DFT results

| crystal | case | method | remark | integrated s spin density within the atom's PAW sphere [electrons] | p-orbital spin population in the atom's PAW sphere [electrons] |
|---|---|---|---|---|---|
| amorphous indium-gallium oxide (1:2 In:Ga) | O atom (neighbours Ga at 2.07 Å (which has 5 O), In at 2.19 Å (5 O), In at 2.24 Å (6 O), In at 2.57 Å (6 O); 1.59 Å from the defect) at an O vacancy (charge +1; the missing O was bonded to 1 In and 2 Ga; nearest metals Ga at 1.7 Å, In at 1.9 Å, Ga at 2.3 Å, In at 2.7 Å and Ga at 3.5 Å) | r2SCAN | a learned potential made the glass; this form is never the stable one in HSE06 | 0.012 | 0.065 |